DFT results

DFT (PBE) run on GaLa₂O₆Sc in No. 225 finished: calculated band gap = 3.12 eV
DFT (PBEsol) run on Mo₂N₂TaW in No. 11, uniaxial strain ε = +1.5% along [100] finished: D(E) averaged from about 0.4 eV below to about 0.4 eV above EF = 0.329 states/eV per atom, uniaxial stress (+ tensile, − compressive) = 5.737 GPa
DFT (PBEsol) run on N₂PbTi in No. 129 finished: average volume per atom = 14.1 Å^3/atom
PET-OMAD-S+D3(BJ) (machine-learned potential) run on AsMg₃P in No. 67, (100) biaxial strain, ε = -1% finished: strain energy Es = 1.782 meV/atom, average of the two in-plane principal stresses (tension taken as positive) = -1.353 GPa
PBE+D3(BJ) run on ZnCdSeTe in Pmm2, -2% uniaxial strain along [010] finished: me* = 0.07 m0
DFT (PBE) run on Ba₂FN in No. 164, (0001) biaxial strain, ε = +4.5% finished: me* = 0.31 m0
PW91 run on MoMn in R-3m (remark: not the ground state; doubtful: it includes the strain energy of another functional's geometry) finished: ΔHf = 0.34 eV/atom
EAM (force field) run on FeNi₆Pt in No. 123, uniaxial strain ε = +1% along [110] finished: average volume per atom = 11.2 Å^3/atom